{"compound": "SiC", "system": "Ar migration by the interstitial mechanism, 3C, charge 0", "method": "RPA+ on r2SCAN's orbitals", "remark": "this method missed its lab check", "migration energy for three-dimensional diffusion [eV]": 1.62}
{"compound": "cassiterite (tin dioxide)", "system": "Al_Sn–Ta_Sn pair", "method": "hybrid DFT (HSE06)", "(+1/0) level relative to the valence band maximum [eV]": 0.39, "(+1/0) level's depth below the conduction band minimum [eV]": 2.46}
{"compound": "PdAuF5", "space_group": "P-1, No. 2", "system": "(01-1) surface, F-terminated, with F and PdAuF beneath", "method": "DFT (r2SCAN)", "specific surface energy [J/m^2]": 0.37}
{"compound": "ZnInGaO4", "space_group": "R3m", "system": "Co on Zn's site", "method": "r2SCAN with HSE06 band edges", "zero-phonon energy for hole capture at a centre of charge 0 [eV]": 1.98, "reorganization energy for hole capture by the q = 0 defect [eV]": 0.75, "mean phonon energy ħω for hole capture at q = 0 [meV]": 61, "lower limit of the Huang-Rhys parameter for hole capture at q = 0": 12.2, "classical barrier ΔE_b for non-radiative hole capture in the 0 charge state [eV]": 0.51, "emission maximum assuming radiative hole capture by a center of charge 0 [eV]": 1.23}
{"compound": "BaB2Se6", "space_group": "Cmce, No. 64", "system": "electron trapped by its own lattice distortion", "method": "DFT (r2SCAN)", "self-trapping energy [eV]": 0.70, "depth of the level below the bottom of the conduction band [eV]": 1.65, "lattice distortion energy [eV]": 0.95, "activation energy for hopping [eV]": 0.35}
{"compound": "Ba3Te4O11", "space_group": "P-1, No. 2", "system": "(010) surface, Ba-terminated, with O beneath", "method": "DFT (r2SCAN)", "calculated band gap at the surface [eV]": 3.68}
{"compound": "LiTiF5", "space_group": "C2/c", "system": "interstitial H, in the growth that favours it most", "method": "r2SCAN with HSE06 band edges", "energy of defect formation with the Fermi level at the gap centre [eV]": -0.63}
{"compound": "CaRhSn2", "space_group": "Cmcm", "system": "neutral Sn vacancy, Sn-rich", "method": "DFT (r2SCAN)", "formation energy E_f [eV]": 1.62}